Simulation summary

r2SCAN predicts that Zn substituting for Ga (ZnGa) in GaAl3As2Sb2 (P-4m2) (1 of 4 replaced) has a lattice constant a of 4.165 Å, a lattice constant c of 11.90 Å, a mean distance from the doped site to its 4 nearest neighbours of 2.597 Å and a change in volume per atom of -0.278 %. HSE06 gives SrAgBi (P63mc) a calculated smallest direct gap of 0.302 eV. HSEsol predicts that the (110) surface of InGaSb2 (Pmn21) (8.7 Å thick film) has a calculated smallest direct gap of 1.081 eV. In experiments on bulk Ga0.5In0.5Sb (alloy, F-43m), the band gap is 0.43 eV. PBEsol predicts that the (100) surface of RbPO3 (P21/c) (11.9 Å film) has an electron affinity of 1.2 eV. r2SCAN predicts that VReCoPt (P2/m) has a density of 15.57 g/cm³, a mean distance to the nearest neighbour of 2.590 Å and a mean distance from Re to its 12 nearest neighbours of 2.649 Å. BLYP gives Ti substituting for Y (TiY) (next to 3 Ca, 12 Mg and 1 Y) in CaMg8Y3 (P3m1) (1 of 9 replaced) (remark: doubtful) a net spin moment of the cell of 2.462 μB. PBEsol predicts that a neutral Si-site vacancy (VSi) (5-fold site) in CaCu4Si3 (P4/mmm) (cell size N_atoms = 32) has a density of states within about 0.4 eV of the Fermi level of 0.363 states/eV per atom. r2SCAN+rVV10 predicts that the (010) surface of TaNb2Mo3 (Cmmm) (6.9 Å thick film) has a work function of 4.8 eV. PET-OMat-S (machine-learned potential) gives Co17Sb (Amm2) (pair in the close arrangement) an interaction energy of the pair (negative for attraction) of 0.574 eV. r2SCAN gives Hf8Al (I4/mmm) a density of states within about 0.2 eV of the Fermi level of 0.879 states/eV per atom. r2SCAN predicts that Ca4Pd3Ag (Pmm2) has a lattice constant a of 3.954 Å, a lattice constant b of 4.472 Å, a lattice constant c of 10.91 Å, a density of 5.056 g/cm³, a mean distance to the nearest neighbour of 2.899 Å and a mean distance from Ag to its 2 nearest neighbours of 2.762 Å. MACE-MPA-0 (machine-learned potential) predicts that Co substituting for Pd in BaLaPd2Ga2 (P-3m1) (1 in 8) has a substitution energy of 1.4 eV.